Calculated properties

formula	system	theory	remark	result
InGaZnO4 (amorphous, low density, 5.24 g/cm³)	O atom (bonded to 1 In and 2 Ga; 3.15 Å from the defect) at interstitial H (charge +1; as a hydroxyl; nearest metals Ga at 2.4 Å, Zn at 2.4 Å, In at 3.1 Å, Ga at 3.3 Å and Ga at 3.3 Å)	HSE06 on r2SCAN geometries	such values missed their lab check; a learned potential made the glass	C_Q (e²qQ/h) of ¹⁷O 5.54 MHz
non-crystalline HfO2 with 6.7 surface OH groups per square nanometer	reaction Ru(C6H6)(chd) → Ru(C6H6)* + chd (Ru(C6H6)(chd) = (benzene)(1,3-cyclohexadiene)ruthenium), 1.19 nm² periodic slab model	HSE06-D3(BJ)//r2SCAN+rVV10	r2SCAN+rVV10 missed its lab check on barriers; a higher saddle may lie on the way; a lower path may exist; a structure isn't fully relaxed; crowded by its periodic images; one patch of a glass that a learned potential made; the saddle covers only part of the step; the saddle may be that of another motion	activation barrier from the adsorbed state 2.84 eV; transition-state energy referenced to the reactants at infinite separation 1.32 eV